Task: estimate the r2SCAN result for an O atom (bonded to 2 In and 2 Zn; 3.07 Å from the defect) at an O vacancy (charge 0; the missing O was bonded to 2 In and 1 Zn; nearest metals Zn at 1.7 Å, In at 1.7 Å, In at 2.1 Å, In at 3.2 Å and In at 3.4 Å) in amorphous In-Zn oxide (In:Zn = 1:1) (remark: not checked against measurements; a learned potential made the glass; with the core hole its sign may differ).
Answer: initial-state O 1s binding energy relative to the average for oxygen in the defect-free film 0.39 eV and initial-state contribution to the O 1s binding energy shift, referenced to the same atom with no defect present 0.16 eV

Q: What does harmonic transition-state theory on RPBE//rev-vdW-DF2 give for the reaction CH3N(C)CH2CH(CH2)O* → CH3N(C)CH2CHCH2* + O* on Ni(111)?
A: The 200 °C forward rate constant, log10(k/s⁻¹) is 8.7, the 300 °C forward rate constant, log10(k/s⁻¹) is 9.5, the 400 °C forward rate constant, log10(k/s⁻¹) is 10.1 and the common logarithm of the rate constant of the back reaction in s⁻¹ per site, at 300 °C and unit coverages is 2.7.

Q: What does transition-state theory on HSE06-D3(BJ)//r2SCAN+rVV10 give for the reaction Hf(NMe2)4 → Hf(NMe2)3* + NMe2* (Hf(NMe2)4 = tetrakis(dimethylamido)hafnium) at a full inhibitor layer of acetic acid (bound by AcOH + OH* → C2H3O2* + H2O; 4.1 per nm²) on Mo native oxide, modeled as a-MoO3 with 4.1 OH/nm² (in-plane cell area 1.46 nm², pressure of the gas 10 Pa) (remark: not checked against measurements; a lower path may exist; from a constrained structure, not a true saddle; includes a rearrangement of the surface; one patch of a glass that a learned potential made; other bonds change too; the reference layer relaxed to a lower form; with estimated vibrations)?
A: The common logarithm of the forward reaction rate coefficient (per second, from the adsorbed state) at 250 °C is 0.7.

Task: estimate the r2SCAN-D4/SMD//B3LYP-D4 result for the transformation of HF plus SiF(OH)3 into H2O plus SiF2(OH)2 under aqueous conditions (1 M in pure H2O, no dissociation, no explicit solvent waters) (remark: checked against only a few measurements; the continuum hydrates HF too weakly).
Answer: Δ_rG(25 °C) -31.4 kJ mol⁻¹

Task: estimate the ωB97M-V//ωB97X-D3(BJ) result for the unimolecular gas-phase decomposition of the rearranged AuCl3 monocation to AuCl2 + Cl⁺ (remark: not checked against measurements).
Answer: dissociation energy D_0 4.38 eV

Task: estimate the scalar-relativistic r2SCAN result for the sodium–mercury neutral-atom pair in isolation (lowest state found, impact parameter b = 0, vs. E_cm) (remark: not checked against measurements).
Answer: minimum internuclear distance at a collision energy of 1000 eV 0.548 Å and minimum internuclear distance at a collision energy of 3000 eV 0.3764 Å

Q: What does r2SCAN+rVV10 give for a free-standing (112) film of 6 cation layers cut from anatase (I41/amd) TiO2 (in-plane lattice relaxed, with areas as cut, bare) (remark: not checked against measurements)?
A: The average surface M–O_2c bond length is 1.84 Å, the average Bader charge of surface O_2c is -1.07 e, the average surface M–O_3c bond length is 1.95 Å and the average Bader charge of surface O_3c is -1.15 e.

Q: What does r2SCAN-D4//ωB97X-D3(BJ) give for the gas-phase dissociation BCl2(OEt) → BCl2 + OEt (remark: not checked against measurements; a structure keeps a stray imaginary mode)?
A: The D_0 is 5.43 eV.

Q: What does rev-vdW-DF2 give for a 3-layer stack of WSe2 in AbA BaB AbA stacking (sites lettered from the bottom, anions in capitals) (remark: not checked against measurements)?
A: The difference in mean electrostatic potential at the atomic sites (layer 2 minus layer 1, counted from the bottom) is 9.7 mV and the difference in mean electrostatic potential at the atomic sites (layer 3 minus layer 2, counted from the bottom) is -9.7 mV.

Task: estimate the RPBE//r2SCAN+rVV10 result for the reaction Si2H6(g) → Si2H5* + H* (dissociative adsorption) at the two atoms of one dimer (bare Ge and bare Ge) on clean (001) surface of silicon with 2×1 periodicity (surface cell area 2.36 nm²) (remark: r2SCAN+rVV10 missed its lab check on barriers).
Answer: energy barrier measured from the adsorbed state 0.50 eV, E_TS relative to separated reactants 0.65 eV, activation energy for the back reaction 1.53 eV and effective energy barrier (largest climb from any state to any later state on the path) 0.65 eV

Task: estimate the PBEsol on HSE06 geometries result for H at an interstitial site (H_i) in hafnon (hafnium(IV) silicate) (0 charge state, S = 1/2, symmetry close to C2) (remark: this charge is never the stable one).
Answer: spin population summed over all H atoms 0.54 electrons, spin population summed over all Hf atoms 0.03 electrons, spin population summed over all O atoms 0.42 electrons and spin population summed over all Si atoms 0.01 electrons

Task: estimate the harmonic transition-state theory on rev-vdW-DF2 result for the B2_ad → 2 B_ad step on the Si-terminated (112) slab of tetragonal WSi2 (remark: this method missed its lab check on barriers; the surface itself rearranges; the barrier may be too low, as DFT didn't follow the whole path).
Answer: 200 °C forward rate constant, log10(k/s⁻¹) -4.1, 300 °C forward rate constant, log10(k/s⁻¹) -1.1 and 400 °C forward rate constant, log10(k/s⁻¹) 1.0